La3Zr (space group I4/mmm)
functional: r²SCAN
imaginary part of the interband dielectric function at 0.5 eV: 112
imaginary part of the interband dielectric function at 0.75 eV: 84
imaginary part of the interband dielectric function at 1 eV: 65
imaginary part of the interband dielectric function at 1.25 eV: 45
imaginary part of the interband dielectric function at 1.5 eV: 34
imaginary part of the interband dielectric function at 2 eV: 24

BaCaHgBi2 (space group Cmc21)
functional: r2SCAN+rVV10
imaginary part of the interband dielectric function at 3 eV: 15
imaginary part of the interband dielectric function at 5 eV: 5.9